{"formula": "O_N substitutional defect in the TiN(001)/m-HfO2(010)/TiN(001) heterostructure", "case": "4.2 Å deep in the electrode from interface 2, site with 6 Ti nearest neighbours, areal density 9.4×10¹³ cm⁻²", "xc": "r²SCAN", "remark": "one site in one model", "shortest interatomic distance from the O atom to a bonded neighbor, Ti [Å]": 2.18, "Q_Bader(O) [e]": -1.46}